compound, space group, theory, result
Bi4SiSe7, "P-3m1, #164", r2SCAN+rVV10, Bader volume averaged over Bi sites 24.1 Å³; Bader volume averaged over Si sites 17.2 Å³; Bader volume averaged over Se sites 31.0 Å³
β-Nb2C, "P-31m, #162", r2SCAN, Bader volume averaged over Nb sites 15.3 Å³; Bader volume averaged over C sites 11.6 Å³